DFT results

Crystal; Case; Method; Remark; Initial-state C 1s binding-energy shift from the perfect crystal (mean over 3 atoms 2.4 Å from the defect's centre) [eV]; Initial-state C 1s binding-energy shift from the perfect crystal (one atom 3.3 Å from the defect's centre) [eV]; Initial-state C 1s binding-energy shift from the perfect crystal (one atom 3.8 Å from the defect's centre, the lower in value of 2 sorts there) [eV]; Initial-state C 1s binding-energy shift from the perfect crystal (one atom 3.8 Å from the defect's centre, the higher in value of 2 sorts there) [eV]; Initial-state C 1s binding-energy shift from the perfect crystal (one atom 4.0 Å from the defect's centre, the lower in value of 2 sorts there) [eV]; Initial-state C 1s binding-energy shift from the perfect crystal (one atom 4.0 Å from the defect's centre, the higher in value of 2 sorts there) [eV]
4H-silicon carbide; (Cl_{C} + Ga_{Si}) complex, 4H polytype, -2 charge state, C site with 4 Si neighbors at 1.88–1.90 Å and Si site with 4 C neighbors at 1.88–1.89 Å; r2SCAN; such values missed their lab check; -0.75; -0.23; -0.69; -0.63; -0.61; -0.25